Simulation summary

amorphous Ta2O5 with 4.7 OH per nm², reaction HfI4 → HfI3* + I*, 1.27 nm² cell, gas at 10 Pa by transition-state theory on HSE06-D3(BJ)//r²SCAN+rVV10 (remark: r2SCAN+rVV10 missed its lab check on sticking probabilities; a lower path may exist; includes a surface proton's move; one patch of a glass that a learned potential made; the saddle covers only part of the step; the slab has a lower form; with estimated vibrations) → log10 of the rate constant of the reaction from the adsorbed state in s⁻¹ (250 °C) 3.9
Si substituting for Hf in an orthorhombic Hf0.5Zr0.5O2 capacitor with TiN(111) electrodes and 5.6 additional O atoms per nm², 2.0 Å from the electrode's outermost atomic layer at interface 1, bonded to 7 O, 6.3×10¹³ cm⁻² by LAK (remark: one site in one model; the defect moves or rebonds away from this site; not checked against measurements) → formation energy at the electrode's Fermi level (against Si and hcp Hf) 2.73 eV